First-principles data

Formula	Space group	Case	Functional	Energy relative to the unstrained cell [meV/atom]	Mean in-plane stress, positive in tension [GPa]
CdPb2S3	Immm	+1.6% biaxial strain in the (001) plane	WC	4.481	1.826